DFT results

At the r2SCAN+rVV10 level, the band of the Si-O stretch of OH bonded to Hf and Si (one mode per cell) at the reacting site after the step Hf-O-H* + Hf(NMe2)4 → Hf-O-Hf(NMe2)3* + HNMe2 (earlier: HfCl4 binds at O-H and loses Cl as HCl, then H2O replaces the grafted group's Cl with OH, releasing HCl (three times)) on (101) surface of α-cristobalite SiO$_{2}$ with 4.9 Q³ silanols/nm² (1.6 nm² supercell) (remark: the product may have lower forms) shows an average length of the stretching bonds of 1.665 Å and an axial component of the bond's Cartesian interatomic force constant of 20.1 eV/Å².